copper nickel oxide Cu2NiO3 (space group Pmmn); r²SCAN+U; phonon cutoff frequency: 593 cm-1; maximum longitudinal phonon frequency at the Gamma point: 593 cm-1; mean phonon frequency: 312 cm-1; first-moment Debye temperature: 599 K; max. phononic bandgap width: 0 cm-1; zero-point vibrational energy (ZPVE): 58.1 meV atom⁻¹
ruthenium silicide Ru5Si3 (space group Pbam); r²SCAN; phonon cutoff frequency: 424 cm-1; mean phonon frequency: 226 cm-1; first-moment Debye temperature: 433 K; max. phononic bandgap width: 38 cm-1; zero-point vibrational energy (ZPVE): 42.0 meV atom⁻¹; heat capacity per unit mass at constant volume and 298 K: 0.303 J/(g K)
CaZn(TeO3)2 (space group C2/c); r²SCAN+rVV10; phonon cutoff frequency: 815 cm-1; maximum longitudinal phonon frequency at the Gamma point: 812 cm-1; mean phonon frequency: 322 cm-1; first-moment Debye temperature: 619 K; max. phononic bandgap width: 212 cm-1; zero-point vibrational energy (ZPVE): 60.0 meV atom⁻¹
CoTeO4 (space group P21/c); r²SCAN+U; phonon cutoff frequency: 756 cm-1; mean phonon frequency: 385 cm-1; first-moment Debye temperature: 739 K; max. phononic bandgap width: 37 cm-1; zero-point vibrational energy (ZPVE): 71.7 meV atom⁻¹; heat capacity per unit mass at constant volume and 298 K: 0.442 J/(g K)
cadmium zinc oxide CdZn2O3 (space group Cc); r²SCAN; phonon cutoff frequency: 548 cm-1; maximum longitudinal phonon frequency at the Gamma point: 543 cm-1; mean phonon frequency: 296 cm-1; first-moment Debye temperature: 567 K; max. phononic bandgap width: 110 cm-1; zero-point vibrational energy (ZPVE): 55.0 meV atom⁻¹
SrGaAlS4 (space group P4/nbm); r²SCAN; phonon cutoff frequency: 511 cm-1; maximum longitudinal phonon frequency at the Gamma point: 511 cm-1; mean phonon frequency: 230 cm-1; first-moment Debye temperature: 442 K; max. phononic bandgap width: 46 cm-1; zero-point vibrational energy (ZPVE): 42.9 meV atom⁻¹
barium calcium gallium fluoride BaCaGaF7 (space group P2/c); r²SCAN; phonon cutoff frequency: 587 cm-1; mean phonon frequency: 259 cm-1; first-moment Debye temperature: 497 K; max. phononic bandgap width: 40 cm-1; zero-point vibrational energy (ZPVE): 48.1 meV atom⁻¹; heat capacity per unit mass at constant volume and 298 K: 0.564 J/(g K)
V-Al compound VAl10 (space group Fd-3m); r²SCAN; phonon cutoff frequency: 440 cm-1; mean phonon frequency: 246 cm-1; first-moment Debye temperature: 471 K; max. phononic bandgap width: 0 cm-1; zero-point vibrational energy (ZPVE): 45.7 meV atom⁻¹; heat capacity per unit mass at constant volume and 298 K: 0.753 J/(g K)